crystal & case & functional & remark & E$_B$(Al 2p3/2) (adsorbate-free surface E$_{vac}$ = 0, calibrated to one experimental line) [eV] \\
\hline
amorphous Al$_2$O$_3$ with a surface fluorine density of 7.2 nm⁻² & surface Al atom (bonded to F and 3 O; 1.6 Å below the adsorbate-free surface's top heavy atom) beside intact adsorbed AlCl3, adsorbate coverage of 0.90 per nm² & PBEsol ΔSCF on r2SCAN+rVV10 geometries & its lab check passed, but had no case like this; one small patch, and a learned potential made the glass; the surface is metastable, as it has a lower form; its calibration, in a metal, may not carry over; a bond of the surface opens & 80.75 \\